First-principles data

formula  symmetry  system  method  remark  result  measured
K<sub>2</sub>LiS<sub>4</sub>V  Fddd  -1% (001) biaxial strain  LDA  -  harmonic mean of the directional hole effective masses 1.542 m_0; elastic strain energy 0.702 meV/atom; mean biaxial stress (tension positive) -0.501 GPa  -
ordered Ga<sub>0.5</sub>Al<sub>0.5</sub>N  R3m  R3m-type order, 12% pairs of dissimilar atoms  r²SCAN  -  energy measured from that of the R3m ordering with an unlike-pair fraction of 38% 1.467 meV/atom  -
Hf<sub>3</sub>InN<sub>4</sub>  Pm-3m  -  MACE-MPA-0 (machine-learned potential)  -  formation energy -1.19 eV atom⁻¹  -
MnSe<sub>2</sub>Zn  P3m1  (11-20) biaxial strain, ε<sub>∥</sub> = -2.4%, ε<sub>⊥</sub> = 0  BLYP  -  calculated E<sub>g</sub> 0.19 eV  -
InN<sub>4</sub>Ti<sub>3</sub>  Pm-3m  -  LDA  without LO-TO splitting  highest optical phonon frequency at Γ 646 cm-1  -
LiNaNb<sub>2</sub>O<sub>6</sub>  R3  (0001) biaxial strain, ε<sub>∥</sub> = +3.6%, ε<sub>⊥</sub> = 0  HSE06@PBE  -  calculated minimum direct energy gap 4.907 eV  -
GeN<sub>2</sub>OSi  P2<sub>1</sub>  under uniaxial strain of +1% in the [010] direction  GGA-PBEsol  -  elastic strain energy 0.896 meV/atom; σ<sub>uniaxial</sub> (tensile > 0) 2.558 GPa  -
Al<sub>12</sub>MoTaTi<sub>2</sub>  P4/mmm  under +1.5% shear between [110] and [001]  r²SCAN  -  electronic DOS in a window of about ±0.4 eV centered on the Fermi energy 0.285 states/eV per atom; elastic strain energy 1.236 meV/atom; shear stress 1.710 GPa  -
GeHf<sub>2</sub>O<sub>3</sub>  P-6m2  -  GGA-PBE  doubtful: it includes the strain energy of another functional's geometry  formation energy -1.89 eV atom⁻¹  -
cubic diamond (carbon)  -  -  r2SCAN+rVV10  -  Poisson's ratio ν<sub>H</sub> in the Hill approximation 0.072; Vickers hardness H<sub>V</sub> from an empirical formula 82.83 GPa; longitudinal sound velocity v<sub>l</sub> (polycrystalline) 18.34 km s⁻¹; polycrystalline transverse sound velocity 12.46 km s⁻¹; Θ<sub>D</sub> (elastic) 2272 K  Poisson's ratio = 0.07 (diamond, 298 K), Vickers hardness = 7000 kgf/mm² (diamond), longitudinal speed of sound = 18.2 km/s (diamond, 298 K), transverse speed of sound = 12300 m/s (diamond), Debye temperature = 1840 K (diamond, measured at about half the Debye temperature)
B2 RuTa  Pm-3m  -  LDA  -  electronic DOS in a window of about ±0.2 eV centered on the Fermi energy 1.563 states/eV per atom; mean Fermi velocity ⟨v<sub>F</sub>⟩ 3.344 10⁵ m/s  -
Mo<sub>2</sub>NbS<sub>8</sub>W  P-6m2  pressure: 1.5 GPa  GFN1-xTB (tight binding)  -  volume per atom 16.7 Å3/atom  -
MoCr2Si6  C222  +1% biaxial strain in the (001) plane  PET-OMat-S (machine-learned potential)  -  elastic strain energy 2.774 meV/atom; mean biaxial stress (tension positive) 3.460 GPa  -
monoclinic lanthanum orthotantalate  P2<sub>1</sub>/c  -  LDA  doubtful  average electron effective mass 0.95 m_0  -
GaInO<sub>6</sub>Sc<sub>2</sub>  R32  R32-type order, 100% pairs of dissimilar atoms  SevenNet-0 (machine-learned potential)  -  formation energy -2.60 eV atom⁻¹  -
vanadium(IV) sulfide (VS<sub>2</sub>)  -  freestanding sheet  GGA-PBEsol  doubtful  net magnetic moment μ 0.04 μ_B/atom  -